the gas-phase reaction Mo(PhEt)2 → Mo(PhEt) + PhEt (PhEt: ethylbenzene) was studied in a collision-limit estimate on CCSD(T)//PBE0-D3(BJ) with Lindemann falloff (remark: not checked against measurements), where its log10 of an upper bound on the rate constant in s⁻¹ (300 °C, in 100 Pa of N2) equals -13.8.
the gas-phase reaction MoO2Br2 → MoO2Br + Br was studied in a collision-limit estimate on ωB97M-V//PBE0-D3(BJ) with Lindemann falloff (remark: not checked against measurements), where its log10 of an upper bound on the rate constant in s⁻¹ (300 °C, in 100 Pa of N2) equals -14.4.
the gas-phase reaction Al(Me-amd)(CH3)2 → Al(Me-amd)(CH3) + CH3 (Me-amd: N,N'-dimethylacetamidinate) was studied in a collision-limit estimate on r²SCAN-D4//PBE0-D3(BJ) with Lindemann falloff (remark: not checked against measurements), where its log10 of an upper bound on the rate constant in s⁻¹ (300 °C, in 100 Pa of N2) equals -11.4.
the gas-phase reaction SiHCl3 → SiHCl2 + Cl was studied in a collision-limit estimate on ωB97M-V//PBE0-D3(BJ) with Lindemann falloff (remark: not checked against measurements), where its log10 of an upper bound on the rate constant in s⁻¹ (300 °C, in 100 Pa of N2) equals -26.5.
Within transition-state theory on ωB97M-V//PBE0-D3(BJ) with Lindemann falloff, the gas-phase reaction Ni(tmeda)Cl2 → Ni(CH3N(CH2)CH2CH2N(CH3)CH3)Cl + HCl (tmeda: tetramethylethylenediamine) (remark: this method missed its lab check on main-group rates; the saddle lies below the separated products; a ground state's spin is unsure; a bond opens before this saddle, over an unknown barrier) is found to have a log10 of an upper bound on the rate constant in s⁻¹ (300 °C, in 100 Pa of N2) of -7.2.
Within a collision-limit estimate on r²SCAN-D4//PBE0-D3(BJ) with Lindemann falloff, the gas-phase reaction Co(CO)4 → Co(CO)3 + CO (remark: not checked against measurements) is found to have a log10 of an upper bound on the rate constant in s⁻¹ (300 °C, in 100 Pa of N2) of 2.7.
the gas-phase reaction CH3CHNH → CH2CHNH + H was studied in a collision-limit estimate on ωB97M(2)//PBE0-D3(BJ) with Lindemann falloff (remark: not checked against measurements), where its log10 of an upper bound on the rate constant in s⁻¹ (300 °C, in 100 Pa of N2) equals -18.8.
the gas-phase reaction Al(N(CH3)2)2Br → Al(N(CH3)2)Br + N(CH3)2 was studied in a collision-limit estimate on CCSD(T)//PBE0-D3(BJ) with Lindemann falloff (remark: not checked against measurements), where its log10 of an upper bound on the rate constant in s⁻¹ (300 °C, in 100 Pa of N2) equals -14.9.
Within a collision-limit estimate on CCSD(T)//PBE0-D3(BJ) with Lindemann falloff, the gas-phase reaction SiI(CH3)3 → Si(CH3)3 + I (remark: not checked against measurements) is found to have a log10 of an upper bound on the rate constant in s⁻¹ (300 °C, in 100 Pa of N2) of -14.1.
the gas-phase reaction SiI3OCH3 → SiI2OCH3 + I was studied in a collision-limit estimate on PBE0-D3(BJ) with Lindemann falloff (remark: not checked against measurements), where its log10 of an upper bound on the rate constant in s⁻¹ (300 °C, in 100 Pa of N2) equals -8.7.
Within a collision-limit estimate on CCSD(T)//PBE0-D3(BJ) with Lindemann falloff, the gas-phase reaction Al(CH3CH(CH3)O)Cl2 → AlCl2 + CH3CH(CH3)O (remark: not checked against measurements) is found to have a log10 of an upper bound on the rate constant in s⁻¹ (300 °C, in 100 Pa of N2) of -24.6.
the gas-phase reaction Al(CH3CH(CH3)O)(CH3)2 → Al(CH3CHO)(CH3)2 + CH3 was studied in a collision-limit estimate on CCSD(T)//PBE0-D3(BJ) with Lindemann falloff (remark: not checked against measurements), where its log10 of an upper bound on the rate constant in s⁻¹ (300 °C, in 100 Pa of N2) equals -12.8.
the gas-phase reaction cyclo[CH(SiI3)CHCHCHCH] → Cp + SiI3 was studied in a collision-limit estimate on ωB97M(2)//PBE0-D3(BJ) with Lindemann falloff (remark: not checked against measurements), where its log10 of an upper bound on the rate constant in s⁻¹ (300 °C, in 100 Pa of N2) equals -6.6.
Within a collision-limit estimate on ωB97M(2)//PBE0-D3(BJ) with Lindemann falloff, the gas-phase reaction Al(EtCp) → Al + EtCp (remark: not checked against measurements) is found to have a log10 of an upper bound on the rate constant in s⁻¹ (300 °C, in 100 Pa of N2) of -18.6.
the gas-phase reaction SiCl3OCH3 → SiCl3OCH2 + H was studied in a collision-limit estimate on ωB97M-V//PBE0-D3(BJ) with Lindemann falloff (remark: not checked against measurements), where its log10 of an upper bound on the rate constant in s⁻¹ (300 °C, in 100 Pa of N2) equals -20.1.
the gas-phase reaction SiI3N(C(CH3)(NCH3))(CH3) → SiI2N(C(CH3)(NCH3))(CH3) + I was studied in a collision-limit estimate on ωB97M(2)//PBE0-D3(BJ) with Lindemann falloff (remark: not checked against measurements), where its log10 of an upper bound on the rate constant in s⁻¹ (300 °C, in 100 Pa of N2) equals -7.4.
the gas-phase reaction Al(CH2CHCH2)(C2H5)2 → Al(CH2CHCH2)(C2H5) + C2H5 was studied in a collision-limit estimate on r²SCAN-D4//PBE0-D3(BJ) with Lindemann falloff (remark: not checked against measurements), where its log10 of an upper bound on the rate constant in s⁻¹ (300 °C, in 100 Pa of N2) equals -5.2.
Within a collision-limit estimate on r²SCAN-D4//PBE0-D3(BJ) with Lindemann falloff, the gas-phase reaction AlH2(iPr-amd) → AlH(iPr-amd) + H (iPr-amd: N,N'-diisopropylacetamidinate) (remark: not checked against measurements) is found to have a log10 of an upper bound on the rate constant in s⁻¹ (300 °C, in 100 Pa of N2) of -15.1.
the gas-phase reaction Zr(N(CH3)2)4 → Zr(N(CH3)2)3(CH3N) + CH3 was studied in a collision-limit estimate on r²SCAN-D4//PBE0-D3(BJ) with Lindemann falloff (remark: not checked against measurements), where its log10 of an upper bound on the rate constant in s⁻¹ (300 °C, in 100 Pa of N2) equals -8.4.
Within a collision-limit estimate on CCSD(T)//PBE0-D3(BJ) with Lindemann falloff, the gas-phase reaction Al(CH2CHCH2)Cl2 → AlCl2 + CH2CHCH2 (remark: not checked against measurements; the program warned about an electronic state) is found to have a log10 of an upper bound on the rate constant in s⁻¹ (300 °C, in 100 Pa of N2) of -6.9.
the gas-phase reaction Al(N(CH3)2)2(MeCp) → Al(N(CH3)2)(CH3N)(MeCp) + CH3 was studied in a collision-limit estimate on CCSD(T)//PBE0-D3(BJ) with Lindemann falloff (remark: not checked against measurements), where its log10 of an upper bound on the rate constant in s⁻¹ (300 °C, in 100 Pa of N2) equals -11.9.
Within a collision-limit estimate on r²SCAN-D4//PBE0-D3(BJ) with Lindemann falloff, the gas-phase reaction CH3CH(CH3)OH → CH3CHOH + CH3 (remark: not checked against measurements) is found to have a log10 of an upper bound on the rate constant in s⁻¹ (300 °C, in 100 Pa of N2) of -10.4.
the gas-phase reaction CHCOH → CHCO + H was studied in a collision-limit estimate on r²SCAN-D4//PBE0-D3(BJ) with Lindemann falloff (remark: not checked against measurements), where its log10 of an upper bound on the rate constant in s⁻¹ (300 °C, in 100 Pa of N2) equals -10.6.
Within a collision-limit estimate on ωB97M-V//PBE0-D3(BJ) with Lindemann falloff, the gas-phase reaction WO2Br → WO2 + Br (remark: not checked against measurements; spin-contaminated) is found to have a log10 of an upper bound on the rate constant in s⁻¹ (300 °C, in 100 Pa of N2) of -22.9.